First-principles data

Task: estimate the PET-OMat-S (machine-learned potential) result for LiNaCl$_2$ (space group P4/mmm).
Answer: wavenumber of the lowest-lying optical phonon at the Brillouin zone centre (negative if imaginary) -71.40 1/cm